Simulation summary

1. Ca2PdO4 (Pbam): r2SCAN average on-site force constant of Ca 159 N/m, average on-site force constant of Pd 516 N/m, average on-site force constant of O 182 N/m